We ran rev-vdW-DF2//r2SCAN+rVV10 on the removal of one surface atom as H2O(g) on α-cristobalite SiO2(101) precovered with 4.9 F/nm², with a further 1.2 HF/nm² adsorbed (cell area 1.63 nm²) (remark: not checked against measurements; a rebuilt layer, which a real surface needn't reach; an upper bound) and found that its removal energy (at the easiest site found, with any ligands taken from the surface) is 0.08 eV.
We ran rev-vdW-DF2//r2SCAN+rVV10 on the removal of one surface atom as AlF3(g) on F-adsorbed Al(111) (θ = 10.9 F/nm², initially adsorbate-free surface) (cell area 0.83 nm²) (remark: not checked against measurements; a rebuilt layer, which a real surface needn't reach; an upper bound) and found that its removal energy (at the easiest site found, with any ligands taken from the surface) is 1.77 eV.
When the removal of one surface atom as AlF3(g) on initially bare AlN(10-10) surface at HF coverage of 3.2 nm⁻² (cell area 0.93 nm²) is calculated with rev-vdW-DF2//r2SCAN+rVV10 (remark: not checked against measurements; an upper bound), the removal energy (at the easiest site found, with any ligands taken from the surface) is 6.96 eV.
We ran RPBE//r2SCAN+rVV10 on the removal of one surface atom as AgCl(g) on Cl-adsorbed Ag(111) (θ = 3.5 Cl/nm², initially adsorbate-free surface) (cell area 0.86 nm²) (remark: not checked against measurements; an upper bound) and found that its removal energy (at the easiest site found, with any ligands taken from the surface) is 1.81 eV.
We ran rev-vdW-DF2//r2SCAN+rVV10 on the removal of one surface atom as Mo(g) on Br-adsorbed Mo(110) (θ = 7.2 Br/nm², initially adsorbate-free surface) (cell area 0.84 nm²) (remark: not checked against measurements; an upper bound) and found that its removal energy (at the easiest site found, with any ligands taken from the surface) is 7.72 eV.
We ran r2SCAN+rVV10 on the removal of one surface atom as Cu(g) on O-adsorbed Cu(110) (θ = 2.8 O/nm², initially adsorbate-free surface) (cell area 0.72 nm²) (remark: not checked against measurements; a rebuilt layer, which a real surface needn't reach; an upper bound) and found that its removal energy (at the easiest site found, with any ligands taken from the surface) is 4.38 eV.
When the removal of one surface atom as H2O(g) on rearranged form of amorphous Ta2O5 with OH, after adsorbing 1.6 HF per nm² (1.27 nm² cell) is calculated with HSE06//r2SCAN+rVV10 (remark: not checked against measurements; an upper bound; one patch of a glass that a learned potential made), the removal energy (at the easiest site found, with any ligands taken from the surface) is 0.82 eV.
When the removal of one surface atom as HfF4(g) on hydroxyl-terminated m-HfO2 (-111), 2.3 terminal plus 2.3 bridging OH per nm², at a HF coverage of 6.1 per nm² (cell area 1.31 nm²) is calculated with HSE06//r2SCAN+rVV10 (remark: not checked against measurements; a rebuilt layer, which a real surface needn't reach; an upper bound), the removal energy (at the easiest site found, with any ligands taken from the surface) is 5.44 eV.
We ran rev-vdW-DF2//r2SCAN+rVV10 on the removal of one surface atom as SiCl2(g) on Si(110), each top Si atom capped by one H, after adsorption of 4.8 HCl nm⁻² (cell area 1.25 nm²) (remark: not checked against measurements; a rebuilt layer, which a real surface needn't reach; an upper bound) and found that its removal energy (at the easiest site found, with any ligands taken from the surface) is 1.64 eV.
We ran rev-vdW-DF2//r2SCAN+rVV10 on the removal of one surface atom as MoCl5(g) on monolayer MoS2, after adsorbing 11.5 Cl per nm² (1.40 nm² cell) (remark: not checked against measurements; a rebuilt layer, which a real surface needn't reach; an upper bound) and found that its removal energy (at the easiest site found, with any ligands taken from the surface) is 1.02 eV.
We ran rev-vdW-DF2//r2SCAN+rVV10 on the removal of one surface atom as ZnCl2(g) on wurtzite-phase ZnO(0001), hydroxylated at 5.6 bridging OH per nm², with a subsequently adsorbed load of 5.5 HCl per nm² (cell area 1.08 nm²) (remark: not checked against measurements; a rebuilt layer, which a real surface needn't reach; an upper bound; the polar slab has an unscreened field) and found that its removal energy (at the easiest site found, with any ligands taken from the surface) is 3.41 eV.
When the removal of one surface atom as Ir(g) on N-adsorbed Ir(111) (θ = 15.7 N/nm², initially adsorbate-free surface) (cell area 0.76 nm²) is calculated with RPBE//r2SCAN+rVV10 (remark: not checked against measurements; a rebuilt layer, which a real surface needn't reach; an upper bound), the removal energy (at the easiest site found, with any ligands taken from the surface) is 7.45 eV.
When the removal of one surface atom as AlBr3(g) on initially bare α-Al2O3(0001), after replacing 5.1 O per nm² by 2 Br each (1.37 nm² cell) is calculated with HSE06//r2SCAN+rVV10 (remark: not checked against measurements; a rebuilt layer, which a real surface needn't reach; an upper bound), the removal energy (at the easiest site found, with any ligands taken from the surface) is 0.20 eV.
We ran HSE06//r2SCAN+rVV10 on the removal of one surface atom as SiBr3(g) on initially bare Si0.5Ge0.5(100), with buckled dimers (p(2×2)), after adsorbing 13.1 Br per nm² (cell area 1.23 nm²) (remark: not checked against measurements; a rebuilt layer, which a real surface needn't reach; an upper bound; one random arrangement of the alloy) and found that its removal energy (at the easiest site found, with any ligands taken from the surface) is 1.95 eV.
When the removal of one surface atom as W(g) on initially bare W(110), after adsorbing 3.5 F per nm² (0.85 nm² cell) is calculated with RPBE//r2SCAN+rVV10 (remark: not checked against measurements; an upper bound), the removal energy (at the easiest site found, with any ligands taken from the surface) is 8.24 eV.
We ran RPBE//r2SCAN+rVV10 on the removal of one surface atom as Ru(g) on RuAl (110) surface, bare before adsorption, with 16.0 × 10¹⁴ N atoms/cm² adsorbed (cell area 1.00 nm²) (remark: not checked against measurements; a rebuilt layer, which a real surface needn't reach; an upper bound; r2SCAN+rVV10's magnetism here may be an artefact) and found that its removal energy (at the easiest site found, with any ligands taken from the surface) is 6.19 eV.
When the removal of one surface atom as H2O(g) on initially bare bixbyite In2O3(111), after adsorbing 10.1 H per nm² (1.78 nm² cell) is calculated with HSE06//r2SCAN+rVV10 (remark: not checked against measurements; a rebuilt layer, which a real surface needn't reach; an upper bound; electrons probably enter the slab's conduction band, so it's sensitive to the cell and method), the removal energy (at the easiest site found, with any ligands taken from the surface) is 0.31 eV.
We ran rev-vdW-DF2//r2SCAN+rVV10 on the removal of one surface atom as SiH4(g) on (010)-oriented NiSi (Pnma axes, b shortest) with 14.2 hydrogen atoms per square nanometer adsorbed on its previously bare surface (cell area 1.13 nm²) (remark: not checked against measurements; a rebuilt layer, which a real surface needn't reach; an upper bound; the starting surface has a lower form) and found that its removal energy (at the easiest site found, with any ligands taken from the surface) is 2.51 eV.
We ran rev-vdW-DF2//r2SCAN+rVV10 on the removal of one surface atom as GaF3(g) on initially bare GaAs(110) surface at HF coverage of 8.9 nm⁻² (cell area 1.35 nm²) (remark: not checked against measurements; an upper bound) and found that its removal energy (at the easiest site found, with any ligands taken from the surface) is 3.52 eV.
We ran RPBE//r2SCAN+rVV10 on the removal of one surface atom as In(g) on InP (110) surface, bare before adsorption, with 5.4 × 10¹⁴ F atoms/cm² adsorbed (cell area 1.47 nm²) (remark: not checked against measurements; a rebuilt layer, which a real surface needn't reach; an upper bound) and found that its removal energy (at the easiest site found, with any ligands taken from the surface) is 4.13 eV.
When the removal of one surface atom as Ru(g) on initially bare Ru(0001), after adsorbing 15.9 O per nm² (0.76 nm² cell) is calculated with r2SCAN+rVV10 (remark: not checked against measurements; an upper bound), the removal energy (at the easiest site found, with any ligands taken from the surface) is 8.68 eV.
We ran HSE06//r2SCAN+rVV10 on the removal of one surface atom as GeBr(g) on Ge(100) slab with Br surface coverage of 4.7 atoms per square nanometre, built from the bare p(2×2) surface with buckled dimers (cell area 1.28 nm²) (remark: not checked against measurements; an upper bound; its electronic state is in doubt) and found that its removal energy (at the easiest site found, with any ligands taken from the surface) is 3.97 eV.
We ran r2SCAN+rVV10 on the removal of one surface atom as SiCl4(g) on (10-10) face of beta-Si3N4, initially unpassivated, after 2.3 N per square nanometer are each substituted with 3 Cl (cell area 1.32 nm²) (remark: not checked against measurements; a rebuilt layer, which a real surface needn't reach; an upper bound) and found that its removal energy (at the easiest site found, with any ligands taken from the surface) is 7.84 eV.
When the removal of one surface atom as GaF3(g) on rearranged form of amorphous InGaZnO4 with OH, after replacing 5.2 OH per nm² by F (1.16 nm² cell) is calculated with rev-vdW-DF2//r2SCAN+rVV10 (remark: not checked against measurements; an upper bound; one patch of a glass that a learned potential made), the removal energy (at the easiest site found, with any ligands taken from the surface) is 5.04 eV.